r2SCAN run on YNi4B (P6/mmm) finished: reflectance (450 nm) = 58 %, reflectance (550 nm) = 62 %, reflectance (633 nm) = 63 %, reflectance (650 nm) = 63 %
r2SCAN run on CaAg₄ZnGa₂ (R-3m) finished: interband ε2 (0.5 eV) = 77, interband ε2 (0.75 eV) = 45, interband ε2 (1 eV) = 29, interband ε2 (1.25 eV) = 22, interband ε2 (1.5 eV) = 27, interband ε2 (2 eV) = 14
r2SCAN run on cobalt hydrogencyanamide (Pnnm) finished: electron mass (along b) = 2.4 m_e, electron mass (along c) = 2.8 m_e, electron mass (along a) = 3.2 m_e
r2SCAN+rVV10 run on Y₆AsP₂Te₃ (C2/m) finished: band centre from the Fermi level (filled shells, P 3p) = -3.42 eV, electrons per atom (filled shells, Te 5s) = 1.6, band centre from the Fermi level (filled shells, Te 5s) = -12.38 eV, electrons per atom (filled shells, Te 5p) = 4.6, band centre from the Fermi level (filled shells, Te 5p) = -3.98 eV